Simulation summary

an antiparallel bilayer of CdI2-type PbBr2 sliding from AbC AcB to AbC BaC stacking, sites lettered from the bottom, anions in capitals; rev-vdW-DF2 (remark: the same calculation in r2SCAN+rVV10 missed its lab check; sensitive to the choice of valence shells); width of a shear domain wall (Frenkel-Kontorova model): 2.17 nm
AlH(CH3)2 adsorbed on Al/Co-terminated CoAl(110) precovered with 6.6 CH3 per nm², 0.91 nm² cell; optB88-vdW//rev-vdW-DF2 (remark: the same calculation in rev-vdW-DF2 missed its lab check on clean surfaces; the layer rearranges into a higher form than its reference, and a lower one may exist; an adsorbed state may be short-lived; it may split as it lands); change in adsorption energy from the clean surface (positive if weaker): 0.77 eV
normal-density amorphous SiO2 generated by bond switching, one Xe atom, lowest-energy solute site in one amorphous cell, centred 2.8 Å from the nearest atom of the solute-free host, minimum solute–host separation r(Xe–O) = 3.04 Å; r²SCAN on r²SCAN+rVV10 geometries (remark: not checked against measurements; the glass is a bond-switching model); solution energy (from the free gas, negative if bound): 0.41 eV
InGaZnO4 (space group P2/m, No. 10), Va_In–H_i, cations ordered, In site, first shell of 6 O with mean distance 2.19 Å, m_tot = 1 μB at q = +1 and 0 μB at q = 0; r²SCAN (remark: one charge is never the lowest (negative U); the spin is unsure; such values missed their lab check); effective phonon energy (charge +1, along the +1/0 configuration coordinate): 25 meV; relaxation energy (charge 0, from the geometry of charge +1): 1.36 eV; Huang Rhys factor (charge 0, from the geometry of charge +1): 42; effective phonon energy (charge 0, along the +1/0 configuration coordinate): 29 meV